First-principles data

r2SCAN+D3(BJ)-ATM predicts that SrCu3SO3 [Pm] has a ΔHf of -1.05 eV atom⁻¹.
MS2 gives SrPtAl2 [R3m] a volume per atom of 23.4 Å3/atom.
r²SCAN predicts that infinite-layer CaCuO2 (biaxially strained by +1.6% in the (110) plane) has an intrinsic resistivity at 300 K of 7.2 μΩ-cm.
PBEsol predicts that BaNiIn [P-6m2] has a calculated band gap of 0.00 eV.
r²SCAN predicts that Ca2Al3GaTe8 [Pm] has a volume per atom of 32.1 Å3/atom.
MACE-MPA-0 (machine-learned potential) gives WNi4 [I4/mmm] (remark: without LO-TO splitting) a highest Γ-point phonon frequency of 247 cm⁻¹.
AM05 gives MnFeCo2Ni6 [Pm] a total magnetic moment per atom of 1.21 Bohr magnetons per atom.
Stillinger-Weber (force field) predicts that Hg4Zn2S3Se3 [P3m1] (biaxially strained by -2.25% in the (0001) plane) (remark: without LO-TO splitting) has a highest Γ-point phonon frequency of 429 cm⁻¹.
PET-MAD-S 1.6 (machine-learned potential) predicts that ZnMg3SeTe2S [Pm] has a volume per atom of 27.6 Å3/atom.
MS0 gives NaGaPbO4 [I-4] an electron effective mass of 0.45 m_e.
PET-OMAD-S (machine-learned potential) gives Pt [Cmcm] an energy relative to fcc of 58.68 meV/atom.
r²SCAN predicts that InGa2AlAs4 [Cm] (remark: doubtful) has a static dielectric constant κ of 13.1.
r²SCAN gives tetragonal yttrium oxyfluoride a static dielectric constant κ of 13.6.
PET-OMAD-S (machine-learned potential) gives Y2C3N6 [C2/m] a lowest zone-center optical phonon frequency (negative if imaginary) of 106.8 cm⁻¹.
PBEsol gives CsNaS [P4_2/mmc] an electron effective mass of 0.33 m_e.
PBEsol predicts that LiLaSn2O6 [R3] has a bulk modulus B0 of 134 GPa.